{"compound": "H diffusion along the coincidence interface of Ru(0001) with O-terminated α-quartz SiO2(0001)", "system": "domain-matched at 13:4 surface unit cells, 13.9° twist, SiO₂ carrying strains of -0.9% and -0.9%", "method": "RPBE", "remark": "the same calculation in r2SCAN missed its lab check; an idealized interface; metastable, as the host can rebuild around the defect; some host atoms leave their sites in the lowest form", "energy of the interstitial H above the most stable state of H there [eV]": 0.00}